Simulation summary

At the DFT (r2SCAN) level, cubic Co4InSe8 [F-43m] shows an elastic constant C11 of 90.2 GPa, an elastic constant C12 of 56.2 GPa and an elastic constant C44 of 9.6 GPa.
At the r²SCAN+rVV10 level, orthorhombic CsDyCdSe3 [Cmcm] shows an elastic constant C44 of 11.1 GPa, an elastic constant C55 of 24.1 GPa and an elastic constant C66 of 16.2 GPa.
At the DFT (r2SCAN) level, tetragonal Co4IrGa5 [P4/mmm] shows an elastic constant C11 of 282 GPa, an elastic constant C12 of 152 GPa, an elastic constant C13 of 146 GPa, an elastic constant C33 of 324 GPa, an elastic constant C44 of 111 GPa and an elastic constant C66 of 117 GPa.
According to DFT (r2SCAN), monoclinic Ca8In2Ga [C2/m] has an elastic constant C46 of 0.5 GPa.
According to DFT (r2SCAN), Ca2RhIrGa [Imm2] has an elastic constant C11 of 158 GPa, an elastic constant C12 of 51.7 GPa, an elastic constant C13 of 100 GPa, an elastic constant C22 of 124 GPa, an elastic constant C23 of 45.9 GPa and an elastic constant C33 of 190 GPa.
At the DFT (r2SCAN) level, orthorhombic Zr2CoPt [Pmc2_1] shows an elastic constant C11 of 213 GPa, an elastic constant C12 of 145 GPa, an elastic constant C13 of 122 GPa, an elastic constant C22 of 210 GPa, an elastic constant C23 of 134 GPa and an elastic constant C33 of 162 GPa.
According to r²SCAN+rVV10, rhombohedral ScSbSe3 [R3m] has an elastic constant C11 of 94.0 GPa, an elastic constant C12 of 29.1 GPa, an elastic constant C13 of 17.0 GPa, an elastic constant C33 of 50.1 GPa, an elastic constant C44 of 16.9 GPa and an elastic constant C14 of -5.9 GPa.
At the DFT (r2SCAN) level, monoclinic K3La(PO4)2 [P2_1/m] shows an elastic constant C11 of 88.0 GPa, an elastic constant C12 of 29.4 GPa, an elastic constant C13 of 35.3 GPa, an elastic constant C22 of 96.9 GPa, an elastic constant C23 of 34.4 GPa and an elastic constant C33 of 130 GPa.
At the r²SCAN+rVV10 level, monoclinic Sn4TeS3 [Pm] shows an elastic constant C44 of 20.1 GPa, an elastic constant C55 of 20.8 GPa, an elastic constant C66 of 37.7 GPa, an elastic constant C15 of -1.0 GPa, an elastic constant C25 of -0.2 GPa and an elastic constant C35 of -0.1 GPa.
At the DFT (r2SCAN) level, Ca5Mg4In4 [I4/m] shows an elastic constant C16 of 6.2 GPa.
According to DFT (r2SCAN), CaBO2(OH) [P21/c] has an elastic constant C11 of 110 GPa, an elastic constant C12 of 56.1 GPa, an elastic constant C13 of 57.5 GPa, an elastic constant C22 of 197 GPa, an elastic constant C23 of 56.9 GPa and an elastic constant C33 of 113 GPa.
According to r²SCAN+U, clinopyroxene NaMnGe2O6 has an elastic constant C44 of 53.2 GPa, an elastic constant C55 of 23.5 GPa, an elastic constant C66 of 53.7 GPa, an elastic constant C15 of 14.0 GPa, an elastic constant C25 of 23.3 GPa and an elastic constant C35 of 12.9 GPa.